Calculated properties

According to PBEsol, monoclinic IrAl₃ in C2/m has a computed band gap of 0.00 eV.